DFT results

When F on O's site in amorphous In-Zn oxide (In:Zn = 2:1) (mean over sites) is calculated with HSE06 (relaxed in HSE06) + transition-state theory with r²SCAN prefactors (remark: a learned potential made the glass; not checked against measurements; a lower hop is often missed; one hop doesn't show how mobile it is), the log10 of the F hopping rate in s⁻¹ over the lowest barrier, charge state +1, at 100 °C is -3.6, the log10 of the F hopping rate in s⁻¹ over the lowest barrier, charge state +1, at 250 °C is 1.3 and the log10 of the F hopping rate in s⁻¹ over the lowest barrier, charge state +1, at 400 °C is 4.0. We ran DD-PBE0 + transition-state theory with r²SCAN prefactors on interstitial F in amorphous In-Ga-Zn-O with an In:Ga:Zn atomic ratio of 4:2:3 (averaged over sites) (remark: a learned potential made the glass; not checked against measurements; a lower hop is often missed; one hop doesn't show how mobile it is) and found that its log10 of the F hopping rate in s⁻¹ over the lowest barrier, charge state -1, at 100 °C is -4.2, its log10 of the F hopping rate in s⁻¹ over the lowest barrier, charge state -1, at 250 °C is 0.8 and its log10 of the F hopping rate in s⁻¹ over the lowest barrier, charge state -1, at 400 °C is 3.5.